Calculated properties

tetragonal NiCr4V5 in P4/mmm, tetragonal was studied in r2SCAN, where its interband ε2 at 3 eV equals 31 and its interband ε2 at 5 eV equals 9.3.

monoclinic SnSbSe4 in P2/m, monoclinic was studied in r2SCAN+rVV10, where its nearest-neighbour Sn–Se distance equals 2.71 Å and its nearest-neighbour Sb–Se distance equals 2.77 Å.

orthorhombic AmTlBr3 in Cmcm, orthorhombic was studied in r2SCAN+rVV10, where its me* along a equals 0.27 m_e, its electron m* (∥ b) equals 0.48 m_e and its effective electron mass in the c direction equals 0.54 m_e.

ZrV2Pd9 in R-3m was studied in r2SCAN, where its nearest-neighbour V–Pd distance equals 2.72 Å, its shortest Pd–Pd bond length equals 2.75 Å and its nearest-neighbour Zr–Pd distance equals 2.78 Å.

orthorhombic Ga2AuCs in Cmcm, orthorhombic was studied in r2SCAN, where its 5p-projected electron count per Cs site in the occupied bands equals 5.9, its Cs 5p-band center vs. EF (occupied states) equals -10.11 eV, its 5d-projected electron count per Au site in the occupied bands equals 9.6, its Au 5d-band center vs. EF (occupied states) equals -5.18 eV, its 4s-projected electron count per Ga site in the occupied bands equals 1.4 and its Ga 4s-band center vs. EF (occupied states) equals -5.93 eV.

monoclinic TiZr2C2 in C2/m, monoclinic was studied in r2SCAN, where its ħω_p equals 3.17 eV, its √⟨v_F²⟩ equals 4.06 ×10⁵ m/s, its ρλ equals 20.9 ×10⁻¹⁶ Ω m², its minimum plasma energy ħω_p equals 2.27 eV, its Drude plasma energy (maximum over directions) equals 4.02 eV and its ρλ product along the best axis equals 14.2 ×10⁻¹⁶ Ω m².

rhombohedral C12H24INaO6 in R-3, rhombohedral was studied in r2SCAN+rVV10, where its average Bader charge of Na equals 0.90 e, its average Bader charge of H equals 0.04 e, its average Bader charge of C equals 0.47 e, its average Bader charge of O equals -1.13 e and its average Bader charge of I equals -0.78 e.

Within r2SCAN+rVV10, C12H16N2O4 in P21/c is found to have an EFG Vzz (N) of -6.71 ×10²¹ V/m², an EFG asymmetry parameter η at the N site of 0.35, a size of the N NMR quadrupolar coupling CQ of 3.32 MHz and a frequency of the uppermost N NQR line of 2.78 MHz.

Within r2SCAN+rVV10, PtRhSe4 in C2/m is found to have a volume-normalised absorption cross-section of a small spherical particle in water over 400–700 nm of 13 μm²/μm³ and a volume-normalised absorption cross-section of a small spherical particle in water over 700–1350 nm of 5.8 μm²/μm³.

Zn(C2NF3)2(AsF6)2 in P21/c was studied in HSE06, where its computed smallest direct gap equals 8.20 eV and its bandgap calculated with spin–orbit coupling (SOC) equals 8.18 eV.

Within HSE06, TlCeP2S6 in P21/c is found to have a computed electronic band gap of 3.5 eV.

Within r2SCAN+rVV10, tetragonal NbSiTe in P4/nmm, tetragonal is found to have an EFG Vzz (Te) of -4.37 ×10²¹ V/m² and an EFG asymmetry parameter η at the Te site of 0.00.